We ran DFT-r2SCAN on AgIO$_6$Pt (P-31c) and found that its effective mass of electrons is 0.65 m0.

When AgIn$_8$Y$_2$ (P4/mmm) is calculated with DFT-r2SCAN, the volume per atom is 25 Å³ per atom.

When HfMg$_2$N$_4$Sn (P2/m) is calculated with DFT-r2SCAN, the shear modulus G is 130 GPa, the modulus of elasticity is 316 GPa, the Poisson's ratio is 0.22, the D$_{calc}$ is 7.42 g/cm3, the bulk modulus is 184 GPa and the A$_U$ is 0.67.

When C$_{14}$H$_8$Ag$_2$N$_8$ (P-1) is calculated with r²SCAN+rVV10, the ∂E$_g$/∂p is -100 meV/GPa, the calculated V(dE_g/dV) is 1.38 eV, the calculated direct band gap deformation potential ∂E$_g$,dir/∂ln V is 1.33 eV and the bulk modulus is 13.8 GPa.

When Ag$_3$BrCl$_4$ (Cc) is calculated with DFT-HSE06, the calculated E$_g$^dir is 0.50 eV.

We ran DFT-HSE06 on Ac$_2$O$_6$Os (P2$_1$/c) and found that its calculated bandgap is 1.5 eV.

When CuFeLa$_2$Mg$_4$ (Amm2) is calculated with DFT-r2SCAN, the electric field gradient V$_{zz}$ at Fe is 7.52 ×10²¹ V/m², the EFG asymmetry (Fe) is 0.14, the electric field gradient V$_{zz}$ at Cu is 5.62 ×10²¹ V/m², the EFG asymmetry (Cu) is 0.18, the abs(C$_Q$) for Cu is 29.9 MHz and the frequency of the uppermost Cu NQR line is 15.0 MHz.

We ran DFT-r2SCAN on MoRhPt3 (Cm) and found that its intensity reflection coefficient at 450 nm is 70 %, its intensity reflection coefficient at 550 nm is 69 %, its intensity reflection coefficient at 633 nm is 69 % and its intensity reflection coefficient at 650 nm is 69 %.

When AgAu5Sn6 (C2/m) is calculated with DFT-r2SCAN, the optical dielectric constant (real part, 633 nm) is -24 and the dielectric loss factor ε″ at 633 nm wavelength is 15.

We ran DFT-r2SCAN on NiRhSi$_4$ (R-3m) and found that its formation energy per atom is -0.4 eV/atom.

When Ge$_3$La$_8$PTe$_4$ (R-3m) is calculated with r²SCAN+rVV10, the average Bader volume per La atom is 24.1 Å³, the average Bader volume per Ge atom is 37.4 Å³, the average Bader volume per P atom is 34.9 Å³ and the average Bader volume per Te atom is 43.1 Å³.

We ran DFT-r2SCAN on AsPu$_2$Rh$_3$ (R-3m) and found that its volume per atom is 18 Å³ per atom.

We ran DFT-r2SCAN on AlAu$_2$Y (P6$_3$/mmc) and found that its Y 4d orbital occupancy per atom is 2.1, its occupied Y 4d band center relative to the Fermi level is -3.03 eV, its Au 5d orbital occupancy per atom is 9.6, its occupied Au 5d band center relative to the Fermi level is -5.44 eV, its Al 3p orbital occupancy per atom is 2.5 and its occupied Al 3p band center relative to the Fermi level is -3.33 eV.

We ran r²SCAN+U on AlMo$_3$O$_{14}$Sr$_6$ (C2) and found that its [101]-direction electron mass is 0.51 m0.

We ran DFT-r2SCAN on LaCu2Si (R-3m) and found that its imaginary dielectric function ε$_2$ (interband only) at 3 eV is 8.0 and its imaginary dielectric function ε$_2$ (interband only) at 5 eV is 7.2.

We ran DFT-r2SCAN on InLa$_2$Ni$_2$ (Pbam) and found that its average Bader volume per La atom is 22.9 Å³, its average Bader volume per Ni atom is 19.2 Å³ and its average Bader volume per In atom is 30.3 Å³.

When Co$_3$CrO$_8$ (C2/m) is calculated with r²SCAN+U+rVV10, the elastic constant C$_{11}$ is 54.0 GPa, the elastic constant C$_{12}$ is 39.5 GPa, the elastic constant C$_{13}$ is 52.1 GPa, the elastic constant C$_{22}$ is 292 GPa, the elastic constant C$_{23}$ is 105 GPa and the elastic constant C$_{33}$ is 268 GPa.

When FeK$_2$Li$_3$O$_4$ (P2$_1$/c) is calculated with r²SCAN+U, the elastic constant C$_{46}$ is 4.6 GPa.

We ran DFT-HSE06 on cuprous tetrafluoroborate (CuBF$_4$) (P2$_1$/c) and found that its calculated E$_g$^dir is 3.45 eV and its calculated E$_g$ (with SOC) is 3.38 eV.

We ran DFT-r2SCAN on Hg$_2$ILiO$_6$ (R-3) and found that its nearest-neighbour bond length d(I–O) is 1.89 Å, its nearest-neighbour bond length d(Li–O) is 2.18 Å and its nearest-neighbour bond length d(Hg–O) is 2.23 Å.

When AuLaRhSn$_2$ (P4/nmm) is calculated with DFT-r2SCAN, the bandwidth of hyperbolic dispersion is 0.00 eV and the interband ε$_2$ averaged over 800–2500 nm is 28.

When EuPd$_2$Y (Amm2) is calculated with DFT-r2SCAN, the volume per atom is 23 Å³ per atom.

We ran DFT-r2SCAN on B$_2$Ir$_7$Y$_3$ (R-3m) and found that its Y 4d orbital occupancy per atom is 2.1, its occupied Y 4d band center relative to the Fermi level is -2.78 eV, its Ir 5d orbital occupancy per atom is 7.9, its occupied Ir 5d band center relative to the Fermi level is -3.13 eV, its B 2p orbital occupancy per atom is 2.5 and its occupied B 2p band center relative to the Fermi level is -4.96 eV.

We ran r²SCAN+U+rVV10 on K2InCrBr6 (P21/c) and found that its electric field gradient V$_{zz}$ at K is -0.79 ×10²¹ V/m², its EFG asymmetry (K) is 0.31, its abs(C$_Q$) for K is 1.15 MHz, its frequency of the uppermost K NQR line is 0.585 MHz, its electric field gradient V$_{zz}$ at In is 1.34 ×10²¹ V/m² and its EFG asymmetry (In) is 0.30.